DFT results

a-InGaZnO (In:Ga:Zn = 3:1:1), O atom (bonded to 3 In; 3.94 Å from the defect) at interstitial H (charge +1; as a hydroxyl; nearest metals In at 2.4 Å, Zn at 2.5 Å, Zn at 2.6 Å, In at 2.6 Å and In at 2.6 Å) / DFT-r2SCAN (remark: such values missed their lab check; a learned potential made the glass) / ¹⁷O QCC (C_Q): 4.90 MHz / EFG tensor asymmetry: 0.80
ZB gallium monoarsenide, complex formed by O replacing As and N replacing As, charge 0, spin 1/2, about Cs symmetry, nucleus: Ga with 1 N at 2.03 Å and 3 As at 2.48 to 2.50 Å, 3.38 Å from the atom with the most spin / DFT-HSE06 (remark: this charge is never the stable one; the isotropic part lacks core polarization) / gallium-69 contact hyperfine constant: 80.8 MHz / dipolar hyperfine coupling T(⁶⁹Ga) (A∥ = A$_{iso}$ + 2T): 4.48 MHz
aqueous cleavage of the Si-Si bond of SiF3-SiH2PH2 (a cluster model of phosphorus-doped silicon) by F⁻, with 3 extra explicit water molecules and 1 M etchant, via an associative route / ωB97M-V/SMD//B3LYP-D4 (remark: this method missed its lab check) / electronic energy of INT1 (adduct) relative to the isolated reactants: -96.4 kJ/mol / electronic energy of transition state 2, where the silicon–oxygen bond forms, relative to infinitely separated reactants: -80.8 kJ/mol / electronic energy of the second reaction intermediate (adduct) measured from the reactants at infinite separation: -89.7 kJ/mol / electronic energy of the third transition state relative to the separated reactants (Si-Si breaks and 2 H transfers): -25.8 kJ/mol / relative electronic energy of the product complex (separated reactants set to zero): -203.9 kJ/mol
sulfur atom adsorbed on the Ni/Si termination of NiSi(010), axis order b < a < c, 1.7 nm⁻² of S, ground-state site / rev-vdW-DF2 / maximum displacement of the host atoms: 0.11 Å / elastic strain energy stored in the host lattice: 0.10 eV
a-InGaZnO (In:Ga:Zn = 10:1:1), In atom (bonded to 6 O; 3.49 Å from the defect) at an O vacancy holding two H (charge +2; as one H on metal and a hydroxyl; the missing O was bonded to 2 In and 1 Ga; nearest metals Ga at 1.8 Å, In at 2.0 Å, In at 2.3 Å, In at 3.2 Å and In at 3.5 Å) / HSE06 on r2SCAN geometries (remark: such values missed their lab check, which had only other elements; a learned potential made the glass; the sign means little, as η is near 1) / C_Q(¹¹⁵In): -204 MHz
ordered Hf$_{0.5}$Zr$_{0.5}$O$_{2}$ (space group Pc, monoclinic), Sb replacing Hf, spin magnetic moments of 1 and 0 μB in charge states -2 and -3, respectively, metastable in charge state -2 / DD-r2SCAN (remark: one charge is never the lowest (negative U); the same atoms are lower as another defect; such values missed their lab check) / vertical emission energy for radiative electron capture at charge state -2: 0.21 eV / vertical photoionization energy for electron emission from charge state -3: 2.46 eV
oxygen vacancy with an added nitrogen atom near the interface of Al$_{2}$O$_{3}$ deposited on GaN(0001), 1.1 Å into amorphous Al$_{2}$O$_{3}$ from interface 2 (N face, (000$\bar{1}$), of GaN) / HISS (remark: one site in one model; not checked against measurements) / binding energy E$_{b}$ referenced to an isolated N atom, positive for a bound state, with the defect charge unchanged at +1: 5.19 eV
aluminium nitride (space group P6$_{3}$mc, hexagonal), V replacing Al at a screw-type threading dislocation with a c-type Burgers vector, Burgers vector b = [0001], ξ ∥ [0001], most stable core structure found, defect spacing of 10.0 Å along the dislocation line / HSE06 on r2SCAN geometries (remark: not checked against measurements) / thermodynamically stable defect charge state at the core, midgap Fermi level: 0.00 e / equilibrium charge state q in the bulk for E$_{F}$ = E$_{VBM}$ + E$_{g}$/2: 0.00 e / ε(+2/+1) − E$_{VBM}$,bulk at the core: 1.91 eV / ε(+1/0) − E$_{VBM}$,bulk at the core: 2.38 eV / ε(0/-1) − E$_{VBM}$,bulk at the core: 3.03 eV / ε(-1/-2) − E$_{VBM}$,bulk at the core: 3.84 eV
m-zirconium(IV) oxide, complex formed by an O vacancy and Al replacing Zr, charge +2, spin 1/2, on the O site with 3 Zr at a mean 2.09 Å, about C1 symmetry, nucleus: Zr with 7 O at 2.04 to 2.28 Å, 4.73 Å from the atom with the most spin / DD-PBE0 on HSE06 geometries (remark: the isotropic part lacks core polarization) / ⁹¹Zr dipolar hyperfine term T (A∥ = a$_{iso}$ + 2T): -1.20 MHz
bare Pt(111), reaction OH* → O* + H* (ligand's decomposition on a metal; following H2O → OH* + H), 1.07 nm² cell / r2SCAN+rVV10 (remark: its electronic state is in doubt) / ΔZPE‡: -0.16 eV / ΔE$_{ZPE}$ of the reaction: -0.11 eV
a-GaZnO (Ga:Zn = 1:5), nearest metal to an H on metal at an O vacancy holding two H (charge 0) / LAK ΔSCF on r2SCAN geometries (remark: not checked against measurements; a learned potential made the glass; most sites include a lasting rearrangement of the glass) / XPS binding-energy shift of Zn 2p from the zinc average in the defect-free film (highest value among 10 sites where the probed atom is Zn): 0.66 eV / 1σ spread of the Zn 2p core-level binding-energy shift over 10 sites where that atom is Zn: 0.32 eV
4H-carborundum, complex formed by vanadium replacing Si and As replacing Si, lowest-energy structure taken separately for each charge / DFT-HSE06 (remark: the pair may not be bound; not checked against measurements) / (2+/1+) charge transition level above the VBM: 0.57 eV / pressure dependence of the (+2/+1) level above E$_{V}$, d(E$_{T}$ − E$_{V}$)/dP: 10 meV/GPa / pressure coefficient of E$_{C}$ − ε(+2/+1): -8 meV/GPa
bare (10$\bar{1}$0)-oriented GaN surface, ordered monolayer of the carboxylic acid C11H5F17O2 (R-COOH → RCOO* + H*, R = 1H,1H,2H,2H-perfluorodecyl, H* on a surface anion), molecular coverage 2.43 nm⁻², 2 per periodic cell / rev-vdW-DF2 (remark: this kind of calculation missed its lab check) / film thickness from the topmost atom of the uncoated substrate to the topmost atom of the monolayer, ignoring hydrogen: 11.2 Å
Ti(0001) (clean surface), ordered monolayer of the carboxylic acid C9H18O2 (R-COOH → RCOO* + ½ H2, R = octyl), molecular coverage 5.39 nm⁻², 2 per periodic cell / BEEF-vdW on rev-vdW-DF2 geometries (remark: not checked against measurements; r2SCAN+rVV10's magnetism here may be an artefact) / work function of the surface without the monolayer: 4.53 eV
the reactant complex of the gas-phase abstraction Ga(C2H5)3 + NH2 → Ga(CH3CH)(C2H5)2 + NH3, doublet / PBE0-D3(BJ)//ωB97X-D3(BJ) (remark: not checked against measurements) / ΔH(298 K) relative to separated reactants: -120.4 kJ/mol
polar orthorhombic (Pca21) Hf0.5Zr0.5O2 with Ti on 12.5% of the cation sites, clamped to the polar phase's (001) plane at 0% biaxial strain, in its own lowest orientation, one quasi-random Hf14Zr14Ti4O64 cell / DFT (LDA) (remark: not checked against measurements) / energy above the polar Pca2_1 film: 0.0 meV per formula unit
rutile TiO2 (space group P42/mnm), Ru on Ti's site, charge +1, spin 3/2, about D2h symmetry, nucleus: Ti with 6 O at 1.90 to 2.00 Å, 3.01 Å from the atom with the most spin, mean of 2 alike / DFT-HSE06 (remark: hardly checked against measurements for such a metal) / principal value of A(⁴⁷Ti) with the smallest magnitude: -2.87 MHz / principal value of A(⁴⁷Ti) with the second-largest magnitude: -3.23 MHz / principal value of A(⁴⁷Ti) with the largest magnitude: -4.39 MHz / core-polarization contribution to the ⁴⁷Ti isotropic hyperfine coupling: -0.07 MHz
amorphous In-Ga oxide (In:Ga = 1:5), O atom (bonded to 1 In and 2 Ga at 1.85 to 2.12 Å), defect-free, quenched sample 7 / r2SCAN with semicore states (remark: such values missed their lab check; a learned potential made the glass) / ¹⁷O QCC (C_Q): 5.68 MHz
Ge–O scission in GeH$_{3}$-OH by HF(aq), with 3 extra explicit water molecules and 1 M etchant, via an associative route / PBE0-D3(BJ)/SMD//B3LYP-D4 (remark: this method missed its lab check) / ΔG$_{RC}$ relative to isolated reactants (T = 25 °C): 11.9 kJ/mol
substrate-free HfO$_{2}$ film with a thickness of 6 cation layers, cut parallel to the (010) plane of the polar Pca21 crystal, polar axis ∥ c, double-sided HCl adsorption at 2 per 26 Å² per face / r2SCAN+rVV10 (remark: not checked against measurements; the bare film is only metastable; sensitive to the arrangement of H) / Δ(E$_{vac}$ − E$_{VBM}$) relative to the bare film (bulk VBM, mean of the two faces): 0.91 eV
Si$_{32}$C$_{16}$O$_{48}$H$_{32}$ model of organosilicate glass (SiCOH) in which one bridge in four is CH$_{2}$, reaction Si-O + CH3OH → Si-OCH3 + H-O of one molecule with one Si-O bond, single site chosen for low product energy, bond length: 1.64 Å, attacked Si coordination: 3 O + 1 C, leaving O coordination: 2 Si, bond angle at that O: 135° / r2SCAN on r2SCAN+rVV10 geometries (remark: barely checked against measurements; the glass is a bond-switching model; probably about 0.2 eV too low, to judge by coupled cluster on molecules) / relative TS energy ΔE$_{TS}$ (w.r.t. the gas-phase reactant and guest-free glass): 1.47 eV / E$_{act}$ with respect to the molecule's most favorable state next to the bond: 1.63 eV
Si(100)-(2×1):Cl with one Cl per dimer Si atom, one impact of a neutral 25 eV He atom, polar angle 0°, aim 0.1 Å from highest Si, trajectory clearing Cl at 1.9 Å above the top by 0.75 Å and Si at the top by 0.10 Å, T$_{slab}$ = 0 K / r2SCAN molecular dynamics (remark: one trajectory, not a mean) / largest depth attained by He along the inward normal from the uppermost host atom (negative above it): 0.15 Å / projectile–Cl distance of closest approach: 1.10 Å / projectile–Si distance of closest approach: 0.93 Å / max. recoil energy (target Si atoms): 5.63 eV / max. recoil energy (target Cl atoms): 2.90 eV
rearranged form of amorphous Al2O3 with OH, then modified (added HCl: 3.6 per nm²), recoil ejection of AlCl(OH2) from the surface, kick along the outward normal to the group AlCl(OH2) as a whole, which has 3 Al-O bonds to the surface and whose Al lies 1.47 Å below the highest atom, 1.11 nm² cell at 0 K, one trajectory after a recoil of 10.38 eV, the departing fragment being the kicked atoms with any ligands that hung on them, less any that have broken away / r2SCAN molecular dynamics (remark: may be off, as the trajectory didn't conserve energy well; a learned potential made the glass) / retarding force on the leaving fragment at 10.3 fs: 3.70 eV/Å / retarding force on the leaving fragment at 22.3 fs: 4.66 eV/Å / retarding force on the leaving fragment at 35.8 fs: 4.12 eV/Å / retarding force on the leaving fragment at 52.3 fs: 2.15 eV/Å / retarding force on the leaving fragment at 71.8 fs: 2.96 eV/Å / retarding force on the leaving fragment at 100.3 fs: 0.79 eV/Å
InP(110) (clean surface), adsorbed product of the step AlMe3 → AlMe2* + Me*, θ = 0.68 nm⁻² / r2SCAN on r2SCAN+rVV10 geometries (remark: the product may have lower forms) / adsorbate-induced vacuum level shift relative to the adsorbate-free surface: -0.13 eV
methyl-terminated OSG (SiCOH) with Me/Si ≈ 0.33 (Si$_{30}$C$_{10}$O$_{55}$H$_{30}$ cell), reaction Si-CH3 + H2S → Si-SH + CH4 of one molecule with one Si-CH3 bond, one typical bond, r = 1.83 Å, θ(Si–C–X) = 110°/111°/112°, nearest neighbors of attacked Si: 3 O and 1 C, of leaving C: 3 H and 1 Si / r2SCAN on r2SCAN+rVV10 geometries (remark: barely checked against measurements; the glass is a bond-switching model; probably about 0.2 eV too low, to judge by coupled cluster on molecules) / relative TS energy ΔE$_{TS}$ (w.r.t. the gas-phase reactant and guest-free glass): 2.61 eV / E$_{act}$ with respect to the molecule's most favorable state next to the bond: 2.80 eV
polar orthorhombic (Pca21) Hf0.5Zr0.5O2 with Y on 6.25% of the cation sites and Ta on 6.25% of the cation sites, (001) film at +2% biaxial strain, one quasi-random Hf14Zr14Y2Ta2O64 cell, uniform polarization reversal with oxygen crossing the cation planes, through Pbcm / DFT-PBEsol (remark: not checked against measurements) / polarisation switching barrier: 154.6 meV per formula unit / energy offset of the reversed-polarization state from the starting state, without dopant migration: 0.2 meV per formula unit / P$_{s}$ = ΔP/2 along the c axis: 70.4 μC/cm2
*SiHF$_{3}$ → *SiHF$_{2}$ + *F on Mo$_{5}$Si$_{3}$(110) (Si-terminated) / rev-vdW-DF2 (remark: this method missed its lab check) / reaction barrier measured from the adsorbed reactant: 0.91 eV / E$_{TS}$ − E(gas-phase reactant): 0.68 eV
zinc monosulfide (space group F$\bar{4}$3m, cubic), sheared along [11$\bar{2}$] on (111), cell otherwise free to relax / DFT-r2SCAN (remark: on a k-mesh that may miss the band edges) / calculated band gap at 0% shear strain: 2.69 eV / calculated band gap at 1.4% shear strain: 2.66 eV / calculated band gap at 3.5% shear strain: 2.61 eV / calculated band gap at 7% shear strain: 2.54 eV / calculated band gap at 10.5% shear strain: 2.48 eV / calculated band gap at 14% shear strain: 2.43 eV
B1 lead monosulfide, Sc replacing Pb / HSE06 + a hydrogenic model with r2SCAN's band mass (remark: spin-orbit coupling matters here, and is left out; less sure for a partly filled d or f shell; this method missed its lab check) / (1+/0) charge transition level above the VBM: 0.80 eV / (1+/0) charge transition level below the CBM: 0.00 eV
WSSe bilayer undergoing AbA BcB → AbA CaC interlayer sliding, layers Se-W-S (lower) and S-W-Se (upper) counted from the bottom, under +2% biaxial strain, stacking listed bottom to top, anions in uppercase / optB86b-vdW (remark: the same calculation in r2SCAN+rVV10 missed its lab check; sensitive to the choice of valence shells) / Frenkel–Kontorova width of a shear-type domain wall: 3.85 nm
wurtzite zinc monoxide (space group P6$_{3}$mc, hexagonal), complex formed by N replacing O and In replacing Zn, lowest-energy structure taken separately for each charge / DFT-r2SCAN (remark: not checked against measurements) / relaxation volume ΔV$_{rel}$ of the 0 charge state: 7.8 Å^3 / slope of the defect formation energy versus biaxial strain in the (001) plane (tensile positive) for charge state 0: -81 meV/% / ∂E$_{form}$/∂ε for [100] uniaxial loading with free lateral relaxation, tensile strain positive, charge 0: -21 meV/%
abstraction reaction SiH(CH$_{3}$)$_{3}$ + NH$_{2}$ → Si(CH$_{3}$)$_{3}$ + NH$_{3}$ in the gas phase / PBE0-D3(BJ)//ωB97X-D3(BJ) / ΔH$_{rxn}$ at 298 K: -59.9 kJ/mol